First-principles data

When ZrTiSiGe (Pm) is calculated with PBE (remark: doubtful: it includes the strain energy of another functional's geometry), the E_f is -0.72 eV per atom.

We ran PBEsol on K2TaVO6 (Amm2) and found that its E_f is -2.52 eV per atom.

When TiMoTe4 (P-3m1) is calculated with rev-vdW-DF2, the E_f is -0.42 eV per atom.

We ran PBE+D3(BJ) on ordered InSe0.5S0.5 (P3m1) (P3m1 order with 17% unlike pairs) and found that its E_f is -0.53 eV per atom.

When Pb2ZrNbO6 (P4/mmm) is calculated with SevenNet-l3i5 (machine-learned potential), the E_f is -2.15 eV per atom.

We ran PBEsol on AlGa3P3N (R3m) and found that its E_f is -0.39 eV per atom.

When Ag2SnCSiO7 (P2_1/m) is calculated with r²SCAN (remark: doubtful: it includes the strain energy of another functional's geometry), the E_f is -1.61 eV per atom.

When ScInYN3 (C2/m) is calculated with LDA, the E_f is -1.43 eV per atom.

We ran PBEsol on Ge2HfN4 (Pm) (remark: doubtful) and found that its E_f is -0.59 eV per atom.

When BiNbCl8 (C2/m) is calculated with PET-OMat-S+D3(BJ) (machine-learned potential), the E_f is -1.32 eV per atom.

We ran PBEsol on BaCaSb4O12 (P-31m) and found that its E_f is -2.00 eV per atom.

When LiAgCS3 (Cc) is calculated with LAK (remark: doubtful: it includes the strain energy of another functional's geometry), the E_f is -0.33 eV per atom.

We ran PBE+D3(BJ) on HfReS2Se2 (P-6m2) and found that its E_f is -0.70 eV per atom.

When PbSi7C4Ge4 (P3m1) is calculated with PET-OMat-S (machine-learned potential) (remark: doubtful: it includes the strain energy of another functional's geometry), the E_f is 0.21 eV per atom.

When RuCu (P-6m2) is calculated with r²SCAN, the E_f is 0.34 eV per atom.

When ordered ZnS0.4Se0.4Te0.2 (R3m) is calculated with PET-MAD-S 1.6 (machine-learned potential), the E_f is -0.83 eV per atom.